Calculated properties

crystal, system, theory, result
[Co(C2H3O2)(H2O)5]²⁺ complex in water, "octahedral, singlet, ligand bound by 1 carboxyl O; ligand, in any protonation state: acetate", ωB97M-V/SMD//B3LYP-D4 with no outer waters, HOMO eigenvalue -10.958 eV; energy of the lowest unoccupied molecular orbital (which may be diffuse) -1.095 eV; solvation energy ΔE_solv in implicit solvent -965.4 kJ/mol; dipole moment about the center of mass 14.52 D
[MoOF6]²⁻(aq), singlet complex with a pentagonal-bipyramidal structure, ωB97M-V/SMD//B3LYP-D4 with no outer waters, HOMO eigenvalue -11.119 eV; energy of the lowest unoccupied molecular orbital (which may be diffuse) -0.121 eV; solvation energy ΔE_solv in implicit solvent -832.3 kJ/mol; dipole moment about the center of mass 2.33 D
[Cu(NH3)(H2O)4]²⁺ complex in water, "square pyramidal, doublet", ωB97M-V/SMD//B3LYP-D4 with no outer waters, HOMO eigenvalue -11.360 eV; energy of the lowest unoccupied molecular orbital (which may be diffuse) -1.139 eV; solvation energy ΔE_solv in implicit solvent -935.1 kJ/mol; dipole moment about the center of mass 4.75 D
[MnF(H2O)5]²⁺ complex in water, "spin quintet, in an octahedral ligand field", ωB97M-V/SMD//B3LYP-D4 with no outer waters, HOMO eigenvalue -11.335 eV; energy of the lowest unoccupied molecular orbital (which may be diffuse) -2.068 eV; solvation energy ΔE_solv in implicit solvent -983.5 kJ/mol; dipole moment about the center of mass 9.74 D
aqueous [WOF3(H2O)2], "distorted octahedral, doublet", ωB97M-V/SMD//B3LYP-D4 with no outer waters, HOMO eigenvalue -8.134 eV; energy of the lowest unoccupied molecular orbital (which may be diffuse) 0.639 eV; solvation energy ΔE_solv in implicit solvent -163.2 kJ/mol; dipole moment 14.01 D
aqueous [Zn(HO2)(OH)(H2O)3], "distorted trigonal bipyramidal, singlet, ligand bound by 1 O, protonated at O; ligand, in any protonation state: peroxide", ωB97M-V/SMD//B3LYP-D4 with no outer waters, HOMO eigenvalue -9.335 eV; energy of the lowest unoccupied molecular orbital (which may be diffuse) 0.659 eV; solvation energy ΔE_solv in implicit solvent -176.4 kJ/mol; dipole moment 9.23 D
Cd(C2H4NO2)(H2O)4⁺ (aq), "octahedral, singlet, ligand bound by 1 amine N and 1 carboxyl O; ligand, in any protonation state: glycinate", ωB97M-V/SMD//B3LYP-D4 with no outer waters, HOMO eigenvalue -9.904 eV; energy of the lowest unoccupied molecular orbital (which may be diffuse) 0.386 eV; solvation energy ΔE_solv in implicit solvent -450.5 kJ/mol; dipole moment about the center of mass 20.94 D
Pb(C2H3O2)(H2O)3⁺ (aq), "roughly square pyramidal, singlet, ligand bound by 2 carboxyl O; ligand, in any protonation state: acetate", ωB97M-V/SMD//B3LYP-D4 with no outer waters, HOMO eigenvalue -10.162 eV; energy of the lowest unoccupied molecular orbital (which may be diffuse) 0.586 eV; solvation energy ΔE_solv in implicit solvent -345.3 kJ/mol; dipole moment about the center of mass 10.10 D
[Ru(NH3)4(OH)(H2O)]²⁺ complex in water, "doublet state, octahedral geometry", ωB97M-V/SMD//B3LYP-D4 with no outer waters, HOMO eigenvalue -9.142 eV; energy of the lowest unoccupied molecular orbital (which may be diffuse) -0.535 eV; solvation energy ΔE_solv in implicit solvent -881.4 kJ/mol; dipole moment about the center of mass 8.86 D
aqueous C2H6NO⁻ ion, "singlet; ligand, in any protonation state: ethanolamine", ωB97M-V/SMD//B3LYP-D4 with no outer waters, HOMO eigenvalue -8.009 eV; energy of the lowest unoccupied molecular orbital (which may be diffuse) 1.480 eV; solvation energy ΔE_solv in implicit solvent -327.2 kJ/mol; dipole moment about the center of mass 6.58 D
aqueous [VCl2(H2O)4]⁺, "octahedral, triplet", ωB97M-V/SMD//B3LYP-D4 with no outer waters, HOMO eigenvalue -9.858 eV; energy of the lowest unoccupied molecular orbital (which may be diffuse) -1.078 eV; solvation energy ΔE_solv in implicit solvent -355.7 kJ/mol; dipole moment about the center of mass 2.94 D
uncharged aqueous species [Sb(C2O4)(OH)(H2O)], "distorted seesaw, singlet, ligand bound by 2 carboxyl O; ligand, in any protonation state: oxalate", ωB97M-V/SMD//B3LYP-D4 with no outer waters, HOMO eigenvalue -10.408 eV; energy of the lowest unoccupied molecular orbital (which may be diffuse) 0.439 eV; solvation energy ΔE_solv in implicit solvent -194.6 kJ/mol; dipole moment 19.85 D
Ni(CH3S)(H2O)5⁺ (aq), "octahedral, triplet, ligand bound by 1 thiol S; ligand, in any protonation state: methanethiolate", ωB97M-V/SMD//B3LYP-D4 with no outer waters, HOMO eigenvalue -7.902 eV; energy of the lowest unoccupied molecular orbital (which may be diffuse) 0.495 eV; solvation energy ΔE_solv in implicit solvent -323.3 kJ/mol; dipole moment about the center of mass 8.56 D
[Ga(C3H3O4)(H2O)5]²⁺ complex in water, "octahedral, singlet, ligand bound by 1 carboxyl O, protonated at carboxyl O; ligand, in any protonation state: malonate", ωB97M-V/SMD//B3LYP-D4 with no outer waters, HOMO eigenvalue -11.063 eV; energy of the lowest unoccupied molecular orbital (which may be diffuse) 0.255 eV; solvation energy ΔE_solv in implicit solvent -941.0 kJ/mol; dipole moment about the center of mass 17.22 D
Fe(H3SiO4)(OH)(H2O)4⁺ (aq), "octahedral, sextet, ligand bound by 1 O, protonated at O ×3; ligand, in any protonation state: silicate", ωB97M-V/SMD//B3LYP-D4 with no outer waters, HOMO eigenvalue -10.665 eV; energy of the lowest unoccupied molecular orbital (which may be diffuse) -0.895 eV; solvation energy ΔE_solv in implicit solvent -358.9 kJ/mol; dipole moment about the center of mass 12.67 D
aqueous [AlCl2(OH)(H2O)3], "octahedral, singlet", ωB97M-V/SMD//B3LYP-D4 with no outer waters, HOMO eigenvalue -9.716 eV; energy of the lowest unoccupied molecular orbital (which may be diffuse) 0.442 eV; solvation energy ΔE_solv in implicit solvent -163.3 kJ/mol; dipole moment 12.28 D
Ru(SO4)(H2O)5⁺ (aq), "octahedral, doublet, ligand bound by 1 sulfuryl O; ligand, in any protonation state: sulfate", ωB97M-V/SMD//B3LYP-D4 with no outer waters, HOMO eigenvalue -10.056 eV; energy of the lowest unoccupied molecular orbital (which may be diffuse) -1.352 eV; solvation energy ΔE_solv in implicit solvent -562.6 kJ/mol; dipole moment about the center of mass 28.18 D
Cu(CHN4)(H2O)4⁺ (aq), "square pyramidal, doublet, ligand bound by 1 ring N; ligand, in any protonation state: tetrazolate", ωB97M-V/SMD//B3LYP-D4 with no outer waters, HOMO eigenvalue -10.539 eV; energy of the lowest unoccupied molecular orbital (which may be diffuse) -1.044 eV; solvation energy ΔE_solv in implicit solvent -368.2 kJ/mol; dipole moment about the center of mass 15.10 D
[TaOF3(OH)(H2O)]⁻ anion in water, "distorted octahedron, spin multiplicity 1", ωB97M-V/SMD//B3LYP-D4 with no outer waters, HOMO eigenvalue -10.812 eV; energy of the lowest unoccupied molecular orbital (which may be diffuse) 0.832 eV; solvation energy ΔE_solv in implicit solvent -327.1 kJ/mol; dipole moment about the center of mass 10.94 D
La(HO2)2(H2O)5⁺ (aq), "distorted tricapped trigonal prismatic, singlet, ligand bound by 2 O and 2 OH, protonated at coordinated O ×2; ligand, in any protonation state: peroxide", ωB97M-V/SMD//B3LYP-D4 with no outer waters, HOMO eigenvalue -9.378 eV; energy of the lowest unoccupied molecular orbital (which may be diffuse) 0.376 eV; solvation energy ΔE_solv in implicit solvent -508.0 kJ/mol; dipole moment about the center of mass 17.18 D
aqueous [Mn(NH3)3(H2O)3]³⁺, "octahedral, quintet", ωB97M-V/SMD//B3LYP-D4 with no outer waters, HOMO eigenvalue -11.218 eV; energy of the lowest unoccupied molecular orbital (which may be diffuse) -2.027 eV; solvation energy ΔE_solv in implicit solvent -1886.0 kJ/mol; dipole moment about the center of mass 2.36 D
HfCl(OH)2(H2O)4⁺ (aq), singlet complex with a pentagonal-bipyramidal structure, ωB97M-V/SMD//B3LYP-D4 with no outer waters, HOMO eigenvalue -10.612 eV; energy of the lowest unoccupied molecular orbital (which may be diffuse) 0.436 eV; solvation energy ΔE_solv in implicit solvent -396.2 kJ/mol; dipole moment about the center of mass 10.35 D
aqueous [In(CH4N2S)(H2O)5]³⁺, "octahedral, singlet, ligand bound by 1 S; ligand, in any protonation state: thiourea", ωB97M-V/SMD//B3LYP-D4 with no outer waters, HOMO eigenvalue -10.138 eV; energy of the lowest unoccupied molecular orbital (which may be diffuse) -0.333 eV; solvation energy ΔE_solv in implicit solvent -1808.6 kJ/mol; dipole moment about the center of mass 11.71 D
aqueous [SnF2(OH)4]²⁻, "octahedral, singlet", ωB97M-V/SMD//B3LYP-D4 with no outer waters, HOMO eigenvalue -10.093 eV; energy of the lowest unoccupied molecular orbital (which may be diffuse) 0.584 eV; solvation energy ΔE_solv in implicit solvent -903.3 kJ/mol; dipole moment about the center of mass 4.24 D